Simulation summary

With HSE, we obtain for gallium vacancy in the vicinity of the interface between a pseudomorphic Al0.5Ga0.5N layer and GaN(0001) (Ga-polar (0001) GaN/Al0.5Ga0.5N interface 1, 1.6 Å into the Al0.5Ga0.5N, site with 4 N bonds) (remark: one site in one model; the defect moves or rebonds away from this site) a net spin magnetic moment in charge state +3 of 0.00 μ_B and a minimum N–N distance across the vacancy (q = +3) of 1.27 Å.